Simulation summary

According to HSEsol, SrAu3Sn3(010) in Pmmn (film thickness 11.2 Å) has a near-Fermi-level density of states (DOS, window half-width ≈ 0.2 eV) of 0.279 states/eV per atom.

According to LDA, Cu_Si in FeSi in Pm-3m (sublattice concentration 1/16) (remark: doubtful: it includes the strain energy of another functional's geometry) has a substitution energy of 1.1 eV.

At the r2SCAN level, Sr3Au2Ga4(010) in C2/m (film thickness 6.7 Å) shows a near-Fermi-level density of states (DOS, window half-width ≈ 0.2 eV) of 0.597 states/eV per atom.

At the r2SCAN level, Li2CaI4(010) in C2/m (film thickness 11.4 Å) shows a surface energy σ of 0.2 J/m^2.

According to HSE06, YbAuIn(10-10) in P-62m (film thickness 20.2 Å) (remark: doubtful) has a near-Fermi-level density of states (DOS, window half-width ≈ 0.2 eV) of 0.417 states/eV per atom.

According to MACE-MPA-0 (machine-learned potential), Mn_Ge⁰ in TiMnCoGe in F-43m (pure-element reservoirs, 32-atom supercell) has a defect formation energy of 1.1 eV.

At the r2SCAN level, Ta_Ca (10-fold site) in Ca3SiO in Imma (sublattice concentration 1/18) shows an a-axis lattice constant of 6.601 Å, a b of 9.328 Å, a lattice parameter c of 6.607 Å, a mean dopant–neighbour distance over the 2 closest atoms of 2.280 Å and a lattice volume change on a per-atom basis of -1.945 %.

At the PBEsol+SOC level, BaEu3H4Cl4 in I4mm shows a maximum local spin moment of 6.609 μ_B, a largest absolute orbital contribution to an atom's magnetic moment of 0.110 μ_B and an enthalpy of mixing ΔH_mix from the P4/nmm end members EuHCl and BaHCl of 23.83 meV/atom.

According to r2SCAN+rVV10, Al_Sn in SnGeSe3 in P-31m (sublattice concentration 1/6) has a substitution energy of -1.3 eV.

According to PBEsol, Mg_Si in Co3Si in P63/mmc (sublattice concentration 1/6) has a spin polarization near EF of -47.21 %, a net μ_spin per cell of 18.35 μ_B and a maximum local spin moment of 1.120 μ_B.

According to r2SCAN, N substituting for P (site 3 of 3) in In5GaP3As3 in Pmm2 (1 in 6) has an a-axis lattice constant of 4.135 Å, a b of 4.144 Å, a lattice parameter c of 17.55 Å, a mean dopant–neighbour distance over the 4 closest atoms of 2.239 Å and a lattice volume change on a per-atom basis of -4.019 %.

According to HSEsol, Ca2ZrO4 in Pbam has a calculated minimum direct energy gap of 5.430 eV and a direction-averaged hole mass mh (harmonic mean) of 1.685 m0.